Calculated properties

| Crystal | Space group | System | Theory | Remark | Result | observed |
|---|---|---|---|---|---|---|
| ZrAgGa | P6₃/mmc | - | DFT-r2SCAN | - | atomic volume 18 A^3/atom | - |
| HfSe | I4₁md | - | Hartree-Fock | - | atomic volume 21 A^3/atom | - |
| K₃ScCl₆ | R3̄ | under uniaxial strain of +1.6% in the [0001] direction | DFT-HSE06 | - | calculated minimum vertical band gap 5.879 eV; energy difference ΔE with respect to the unstrained lattice 0.452 meV atom⁻¹; tension-positive uniaxial stress 0.289 GPa | - |
| NbCrCo | Imma | external pressure of 6 GPa | DFT-HSE06 | - | electronic density of states near the Fermi level (within about 0.2 eV) 0.619 states/eV per atom | - |
| TaNi₂Al | Fm3̄m | - | DFT-PBEsol | - | atomic volume 13 A^3/atom | - |
| SrMgAl4 | P6/mmm | +2% uniaxial strain along [11-20], other dimensions held | DFT-HSE06 | - | calculated bandgap energy 0.0 eV | - |
| AuGaSSe | R3m | on the lattice of InGaSSe | optB88-vdW | - | calculated bandgap energy 0.0 eV | - |
| Fe | Fm3̄m | external pressure of 2.5 GPa | TPSS | doubtful | electronic density of states near the Fermi level (within about 0.2 eV) 1.626 states/eV per atom; ⟨vF⟩ 3.744 10⁵ m/s | - |
| Heusler TiCu2In | Fm-3m | - | DFT-r2SCAN | - | EPC constant λ 0.282; electron mean free path λ (300 K) 6.819 nm | - |
| BSe | R3̄m | ε_biax = -1% in the (0001) plane | HSE06+D3(BJ) | - | calculated bandgap energy 2.8 eV | - |
| GaSnSb | P-3m1 | - | DFT-HSE06 | - | atomic volume 31 A^3/atom | - |
| BaZnO₂ | P3₁21 | under uniaxial strain of -3.6% in the [0001] direction | DFT-PBEsol | - | static dielectric constant 14 | - |
| Sc₂SiS | R3̄m | - | PET-OMAD-S (machine-learned potential) | - | single-crystal elastic constant C44 79.21 GPa; νH 0.268; longitudinal wave velocity of the polycrystalline aggregate 6.481 km/s; polycrystalline transverse sound velocity 3.648 km/s; Debye temperature from elastic wave velocities 457.8 K | - |
| CsRbSe | P4/nmm | lattice fixed to that of CsKSe | sX-LDA | - | calculated minimum vertical band gap 2.621 eV | - |
| gamma-InSe | R3m | - | DFT (LDA) | - | calculated bandgap energy 0.2 eV | band gap = 1.29 eV (γ) |
| RbLiTe | P6̄m2 | - | PET-OMat-S+D3(BJ) (machine-learned potential) | - | atomic volume 33 A^3/atom | - |
| InSn | P4/mmm | +2% uniaxial strain along [100], other dimensions held | DFT-r2SCAN | - | softest optical mode frequency at q = 0 (negative if unstable) -27.38 1/cm | - |
| ScRh₂Pt | P4/mmm | - | DFT-PBEsol | - | compression modulus 219 GPa | - |
| CdCoNiPb | F4̄3m | - | LAK | - | electronic density of states near the Fermi level (within about 0.2 eV) 0.352 states/eV per atom; ⟨vF⟩ 6.749 10⁵ m/s; degree of spin polarisation around EF -14.25 %; max. atomic spin moment ms 1.857 μB | - |
| Ca₂MgN₆C₆O₆ | R3̄ | - | DFT-r2SCAN | - | hole effective mass (harmonic mean over directions) 2.506 mₑ | - |
| CaMgYWO₆ | Cm | - | SCAN | doubtful: it includes the strain energy of another functional's geometry | formation energy -2.9 eV atom⁻¹ | - |
| ZrTa₂Al₄ | I4/mmm | - | r2SCAN+SOC | doubtful: the average over energy may be far from the value at the Fermi level itself, and can even change the other way | electronic density of states near the Fermi level (within about 0.2 eV) 0.269 states/eV per atom | - |
| K2HgSnTe4 | I-42m | - | PET-OMAD-S (machine-learned potential) | - | formation energy -0.6 eV atom⁻¹ | - |
| Pb₄SnTe₅ | R3̄m | ε_biax = -3% in the (0001) plane | DFT-PBEsol | without LO-TO splitting | highest Γ-point phonon frequency 136 1/cm | - |